DFT results

crystal	system	theory	remark	free-surface segregation energy from a substitutional site in bulk Rh (negative if bound) (solute at its most stable site on either fracture surface) [eV]
Cl impurity in the Σ5 (001) twist GB of fcc Rh	one solute atom per 0.72 nm²	r2SCAN	not checked against measurements	-5.27